DFT results

PBEsol gives the band of the symmetric Si-O stretch of O bonded to C and Si (mixed with the skeletal bend at Si bonded to C and three O; one mode per cell) at the reacting site after the step O-H* + Si(nPr)(OMe)3 → O-Si(nPr)(OMe)2* + MeOH on OH-terminated α-cristobalite SiO2(101) with 4.9 single Si-OH groups per nm² (1.6 nm² cell) (remark: the product may have lower forms) a mean length of the stretching bonds of 1.658 Å.

r²SCAN+rVV10 predicts that the band of the symmetric Si-H stretch of SiH3 bonded to Si (one mode per cell) at the reacting site after the step Si2H6(g) → Si2H5* + H* (at the two atoms of one dimer (bare Si and bare Si)) on Si(001)-(2×1) slab with the remaining surface sites passivated by hydrogen (2.4 nm² cell) (remark: the product may have lower forms) has a mean length of the stretching bonds of 1.486 Å and a Cartesian force constant between the bond's two atoms (along the bond) of 16.5 eV/Å².